Calculated properties

- Er₃Si₅/Si(001) metal-semiconductor junction, with P segregation: r²SCAN with HSE06 band edges (remark: this method failed a lab check: a barrier's change on adding atoms; 4f levels left out) barrier height ΦBn 0.201 eV, barrier height ΦBp 0.918 eV
- GaN–a-La₀.₇Si₀.₃O₁.₆₅ interface: r²SCAN with hybrid band edges (remark: a learned potential made the glass; this method failed a lab check: barrier for electrons) conduction band discontinuity (La₀.₇Si₀.₃O₁.₆₅ relative to GaN) 2.49 eV
- RuAl(100)/rhombohedral BaTiO₃(11-20) interface: r²SCAN+rVV10 with HSE06 band edges (remark: this method failed a lab check: a barrier's change between two metals on one substrate) barrier height ΦBn 0.314 eV, barrier height ΦBp 3.35 eV
- Im-3m Li(111) on Fddd RuGa2(001), fit 2: r²SCAN+rVV10 with HSE06 band edges (remark: this method failed a lab check: a barrier's change between two metals on one substrate) barrier height ΦBn 0.873 eV, barrier height ΦBp -0.284 eV
- Sb(0001)/InAs(111)A interface: r²SCAN+rVV10 with HSE06 band edges (remark: this method failed a lab check: a barrier's change between two metals on one substrate) barrier height ΦBn 0.0667 eV, barrier height ΦBp 0.224 eV
- Pd(001) on HfO2(111) (baddeleyite structure): r²SCAN+rVV10 with HSE06 band edges barrier height ΦBn 2.40 eV
- monolayer ZrSe3 on CoSi2(110): r²SCAN+rVV10 with HSE06 band edges (remark: the sheet didn't stay whole; this method failed a lab check: a barrier's change between two contacts, against spectra) barrier height ΦBn 0.0770 eV, barrier height ΦBp 1.15 eV
- TiGe₂(010)/RbLaS₂(0001) interface: r²SCAN+rVV10 with HSE06 band edges (remark: this method failed a lab check: a barrier's change between two metals on one substrate) barrier height ΦBn 3.08 eV, barrier height ΦBp 0.352 eV
- Cd(0001)/trigonal GeO₂(10-11) interface: r²SCAN+rVV10 with HSE06 band edges (remark: this method failed a lab check: a barrier's change between two metals on one substrate) barrier height ΦBn 1.26 eV, barrier height ΦBp 4.17 eV
- TiSi(210)/ScAlN₂(010) [wurtzite (10-10)] interface: r²SCAN+rVV10 with HSE06 band edges (remark: this method failed a lab check: a barrier's change between two metals on one substrate) barrier height ΦBn 1.92 eV, barrier height ΦBp 2.29 eV
- ThP(100)/MgSe(100) interface: r²SCAN+rVV10 with HSE06 band edges (remark: this method failed a lab check: a barrier's change between two metals on one substrate) barrier height ΦBn 0.174 eV, barrier height ΦBp 2.36 eV
- MoP(0001)/hexagonal CuAlO₂(10-10) interface: r²SCAN+rVV10 with HSE06 band edges (remark: this method failed a lab check: a barrier's change between two metals on one substrate) barrier height ΦBn 1.97 eV, barrier height ΦBp 1.53 eV